DFT results

compound	symmetry	case	theory	result
orthorhombic CuPdO2	No. 47	-	r2SCAN+U	free-carrier plasma frequency 1.42 eV; square root of the mean-square Fermi velocity 2.66 ×10⁵ m/s; product of electrical resistivity ρ and carrier mean free path λ 71.8 ×10⁻¹⁶ Ω m²; smallest intraband plasma frequency 1.32 eV; max. plasma freq. 1.56 eV; ρλ product along the best axis 53.9 ×10⁻¹⁶ Ω m²
trigonal Rb3P2Br9	No. 164	-	r2SCAN+rVV10	electron effective mass in the ab plane 0.36 mₑ; electron mass parallel to the c-axis 0.34 mₑ
hexagonal Hf5GaSb3	No. 193	121Sb Mössbauer spectroscopy	r2SCAN	isomeric shift of Sb referred to InSb 2.08 mm/s; quadrupolar coupling constant at the Sb nucleus 1.77 mm/s; Sb-site V_zz -4.04 ×10²¹ V/m²; antimony electric field gradient (EFG) asymmetry parameter 0.79
orthorhombic Sc3Rh4P4	No. 71	-	r2SCAN	stiffness matrix element C44 86.0 GPa; stiffness matrix element C55 83.6 GPa; stiffness matrix element C66 82.7 GPa
Tl3Bi2PuS6	C2/m	-	r2SCAN+rVV10	n(Tl 6s) per atom summed over filled states 1.9; thallium 6s band centre (filled states only, valence band top at zero) -4.87 eV; n(Tl 6p) per atom summed over filled states 0.9; n(Bi 6s) per atom summed over filled states 2.0; bismuth 6s band centre (filled states only, valence band top at zero) -10.47 eV; n(Bi 6p) per atom summed over filled states 2.1
monoclinic Ni2PtZn2	No. 12	-	r2SCAN	imaginary dielectric function ε_2 (interband only) at 3 eV 11; imaginary dielectric function ε_2 (interband only) at 5 eV 7.0
tetragonal Sr3Ag2Fe2O5S2	No. 139	-	r2SCAN	⟨μ_spin(Fe)⟩ including induced moments 4.8 μB
KTlAgCl4	Cmcm	-	r2SCAN+rVV10	position of the reflectivity dip 540 nm; dip reflectance 3 %
orthorhombic Zr3Al	No. 59	-	r2SCAN	interband ε_2 averaged over 800–2500 nm 47
orthorhombic Ti2VMo3	No. 65	-	r2SCAN	free-carrier plasma frequency 5.92 eV; square root of the mean-square Fermi velocity 3.71 ×10⁵ m/s; product of electrical resistivity ρ and carrier mean free path λ 5.92 ×10⁻¹⁶ Ω m²; smallest intraband plasma frequency 5.32 eV; max. plasma freq. 6.60 eV; ρλ product along the best axis 4.84 ×10⁻¹⁶ Ω m²
monoclinic Cs2In2Bi2O	No. 12	-	r2SCAN+rVV10	E_above_hull 21 meV per atom; atomisation energy per atom 2.92 eV per atom; density 6.44 g/cm³; formation energy with SOC -0.809 eV per atom
tetragonal URh2Ge2	No. 129	-	r2SCAN	E_form -0.7 eV per atom
monoclinic CaTa2O(P4O13)(P2O7)	No. 12	-	r2SCAN	E_form -2.6 eV per atom
NiAuSn6	R-3	-	r2SCAN	average partial charge on nickel by Bader partitioning -0.59 e; average partial charge on gold by Bader partitioning -0.83 e; average partial charge on tin by Bader partitioning 0.24 e
trigonal Ba3Sc2PuO9	No. 164	-	r2SCAN	effective DOS N_v (T = 300 K) 7.3e+19 per cm³; VB1–VB2 splitting in the spin channel of the VBM 0.86 eV; E_VBM − E_VBM(opposite spin) 0.89 eV
La3Mg4Ni4	Immm	-	r2SCAN	average partial charge on lanthanum by Bader partitioning 1.15 e; average partial charge on magnesium by Bader partitioning 1.33 e; average partial charge on nickel by Bader partitioning -2.20 e